Simulation summary

Crystal & Space group & Method & Remark & Largest lasting moment of a d shell in the paramagnet [μB] & Largest instantaneous moment of a d shell [μB] \\
\hline
Mg2Mn2SeTe3 & P-4m2 & PBEsol+DMFT & not the ground state & 4.835 & 4.852 \\